DFT results

Q: What does DD-PBE0 give for H interstitial in low-density amorphous InGaZnO4 (5.24 g/cm³) (remark: a learned potential made the glass; not checked against measurements; in r2SCAN it would probably ionise first at some sites)?
A: The standard deviation of the minimum single-jump activation energy across sites (H hopping among metals, charge -1) is 0.29 eV.